Simulation summary

Calculations on a neutral scandium antisite on the barium site in BaSc2Pt2 in I4/mmm, No. 139 (25-atom supercell, referenced to the pure elements) with GGA-PBEsol yield a ΔEf of 0.72 eV.
Calculations on a neutral Co-on-Al antisite in Co3Ga2Al in P4/mmm (24-atom cell) with GGA-PBEsol yield a D(E) averaged from about 0.4 eV below to about 0.4 eV above EF of 0.683 states/eV per atom, a spin polarization around the Fermi energy of -15.21 %, a total spin moment per cell of 3.567 μB and a max. atomic spin moment ms of 1.623 μB.